Task: estimate the r2SCAN+D3(BJ) result for Au2Bi2O2SSe in P4mm, no. 99.
Answer: enthalpy of formation -0.61 eV/atom

Q: What does PET-OMat-S (machine-learned potential) give for Cu2ZrTe3 in Imm2?
A: The enthalpy of formation is -0.30 eV/atom.

Task: estimate the HSE06 hybrid DFT result for O6PdY2Zn in R-3, no. 148.
Answer: enthalpy of formation -2.26 eV/atom

Task: estimate the r2SCAN meta-GGA result for Br2Cl4K2Te in I4/mmm, no. 139.
Answer: enthalpy of formation -1.38 eV/atom

Task: estimate the r2SCAN+D3(BJ) result for Nb2ZrSe6 in C2/m.
Answer: enthalpy of formation -1.13 eV/atom

Q: What does GGA-PBEsol give for TiCo5Al4 in P4/mmm?
A: The enthalpy of formation is -0.60 eV/atom.

Q: What does SevenNet-0 (machine-learned potential) give for Ti5SnSi2 in I4/mcm?
A: The enthalpy of formation is -0.69 eV/atom.

Task: estimate the r2SCAN meta-GGA result for GeLa2Mg6Si in Amm2, no. 38.
Answer: enthalpy of formation -0.36 eV/atom

Q: What does SOGGA give for Co2IrTa in Amm2, no. 38 (remark: doubtful: it includes the strain energy of another functional's geometry)?
A: The enthalpy of formation is -0.38 eV/atom.

Q: What does r2SCAN meta-GGA give for pyrite-type SiO2 in Pa-3?
A: The enthalpy of formation is -2.52 eV/atom.
Measurements on SiO2 (α) find a formation enthalpy of -910.7 kJ/mol, or -3.146 eV/atom (single crystal, 298.15 K, calorimetry).

Q: What does DFT-LDA give for C14H10N4Se4 in P-1, no. 2 (remark: doubtful: it includes the strain energy of another functional's geometry)?
A: The enthalpy of formation is 0.09 eV/atom.

Q: What does HSE06 hybrid DFT give for NbO6Sr2V in C2/m, no. 12 (FM) (remark: doubtful: it includes the strain energy of another functional's geometry)?
A: The enthalpy of formation is -2.99 eV/atom.